| Crystal | Space group | Theory | Average Drude plasma frequency [eV] |
|---|---|---|---|
| Rh2Se3 | Pbcn | r2SCAN+rVV10, from the Fermi surface | 0.62 |